Simulation summary

| formula | case | theory | result |
|---|---|---|---|
| transition state for the gas-phase protolysis reaction B(CH3)(NH2)2 + NH3 → B(NH2)3 + CH4 | singlet reaction channel | ωB97X-D3(BJ) | distance between the B and C atoms of the bond being broken 2.00 Å; MBO(B–C) for the breaking bond 0.65; distance between the H and N atoms of the bond being broken 1.24 Å; MBO(H–N) for the breaking bond 0.46; length of the developing boron–nitrogen bond 1.60 Å; Mayer bond order of the incipient B···N bond 0.77 |
| transition state of the gas-phase ligand metathesis of SiH2(CH3)2 with BH3 yielding SiH3CH3 and BH2CH3 | singlet reaction channel | ωB97X-D3(BJ) | length of the developing boron–carbon bond 1.87 Å; Mayer bond order of the incipient B···C bond 0.51 |